{"compound": "In3Ga2As2Sb3", "space_group": "Imm2", "system": "neutral Ga vacancy (site 1 of 2), 30-atom cell", "method": "PBEsol", "computed electronic gap between occupied and empty levels [eV]": 0.000}
{"compound": "orthorhombic CoPt3Ni3", "space_group": "Imm2", "system": "(010)-oriented surface, 3.6 Å film", "method": "r2SCAN", "workfunction [eV]": 4.92}
{"compound": "orthorhombic ordered GaP0.5Sb0.5", "space_group": "Pmc21", "method": "r2SCAN", "formation energy from the elements [eV per atom]": -0.31}
{"compound": "TaMoReS6", "space_group": "Cm", "method": "HSE06+D3", "computed smallest direct gap [eV]": 1.736}
{"compound": "BaSrMnO4", "space_group": "I4mm", "system": "La substituting for Sr, 1 in 4", "method": "r2SCAN", "remark": "doubtful", "ΔE_sub [eV]": -2.09}
{"compound": "monoclinic ordered ZnS0.25Te0.25Se0.5", "space_group": "Pm", "method": "r2SCAN", "50th-percentile optical transition energy [eV]": 5.802}
{"compound": "tetragonal Ca2PtZn3Ga4", "space_group": "P-4m2", "method": "r2SCAN+SOC", "D(E) averaged from about 0.4 eV below to about 0.4 eV above EF [states/eV per atom]": 0.413}
{"compound": "orthorhombic Co3NiSi2", "space_group": "Pmn21", "system": "Fe_Co (site 2 of 3), 1 in 12", "method": "HISS", "remark": "doubtful: the cells may be in different spin or electronic states, so their differences needn't come from the stated change", "D(E) averaged from about 0.4 eV below to about 0.4 eV above EF [states/eV per atom]": 0.190, "spin polarisation of the electronic states near the Fermi level [%]": 11.43, "M_tot per cell [μ_B]": 16.7, "largest atomic spin magnetic moment [μ_B]": 2.985}
{"compound": "Y3IrAg2", "space_group": "P-3m1", "system": "(10-10) surface, 17.1 Å film", "method": "r2SCAN", "average nearest-neighbor distance ⟨dNN⟩ [Å]": 2.965, "geometric slab thickness excluding atomic radii [Å]": 15.68, "shortest interatomic contact [Å]": 2.836}
{"compound": "tetragonal SrAuBi2", "space_group": "P4/nmm", "system": "(100)-oriented surface, 7.1 Å film", "method": "MACE-MPA-0 (machine-learned potential)", "E_surf [J/m2]": 0.38}
{"compound": "orthorhombic PtNi3Zn4", "space_group": "Pmmm", "system": "neutral H_i, 32-atom cell, from the pure elements", "method": "TM", "remark": "doubtful: it includes the strain energy of another functional's geometry", "ΔEf [eV]": 0.43}
{"compound": "hexagonal SrCuBi", "space_group": "P63/mmc", "system": "(11-20)-oriented surface, 9.2 Å film", "method": "r2SCAN+D3(BJ)-ATM+SOC", "E_surf [J/m2]": 0.86}
{"compound": "cubic Mg4Rh7As6", "space_group": "Im-3m", "system": "neutral v_As, 34-atom cell", "method": "r2SCAN", "D(E) averaged from about 0.4 eV below to about 0.4 eV above EF [states/eV per atom]": 0.337}
{"compound": "monoclinic TiSe2S", "space_group": "P21/m", "method": "HSE06+D3", "computed band gap [eV]": 0.64}
{"compound": "Ti2WNb2C5", "space_group": "R3m", "system": "Sn substituting for Nb (site 2 of 2), 1 in 8", "method": "HSE06", "remark": "doubtful: the cells may differ in a second way, such as a distortion that only some of them made, so their differences needn't come from the stated change", "D(E) averaged from about 0.4 eV below to about 0.4 eV above EF [states/eV per atom]": 0.234}
{"compound": "cubic BaSiF6", "space_group": "Fm-3m", "system": "(110)-oriented surface, 15.1 Å film", "method": "HSE12+SOC", "computed band gap [eV]": 7.54}
{"compound": "Ti4RhCo", "space_group": "P4/mmm", "system": "neutral Rh vacancy, 24-atom cell, from the pure elements", "method": "HSE06", "remark": "doubtful: it includes the strain energy of another functional's geometry", "ΔEf [eV]": 3.20}
{"compound": "VNbCSn", "space_group": "P-6m2", "system": "(11-20) surface, 4.7 Å film", "method": "r2SCAN", "workfunction [eV]": 3.93}
{"compound": "orthorhombic ZrTaC2", "space_group": "Pmmn", "system": "(010)-oriented surface, 9.1 Å film", "method": "PBEsol", "workfunction [eV]": 3.60}
{"compound": "tetragonal Sc2HfIr3", "space_group": "P4/mmm", "system": "(110)-oriented surface, 8.8 Å film", "method": "LDA", "remark": "doubtful", "D(E) averaged from about 0.2 eV below to about 0.2 eV above EF [states/eV per atom]": 0.696}
{"compound": "FeP4", "system": "(110) film, about 9 Å thick", "method": "HSE12", "CBM depth below vacuum [eV]": 4.10}
{"compound": "tetragonal Ti4CoZn3", "space_group": "P4/mmm", "method": "PBEsol+DMFT", "max. long-lived d moment (PM state) [μ_B]": 0.430, "largest equal-time local magnetic moment of any d shell [μ_B]": 1.746}
{"compound": "triclinic LaCoN3", "space_group": "P-1", "system": "neutral v_Co, 30-atom cell", "method": "r2SCAN", "computed largest energy gap near the Fermi level [eV]": 0.255, "computed electronic gap between occupied and empty levels [eV]": 0.255}
{"compound": "Ca3Pt4Si2", "space_group": "C2/m", "method": "PBEsol", "D(E) averaged from about 0.4 eV below to about 0.4 eV above EF [states/eV per atom]": 0.477}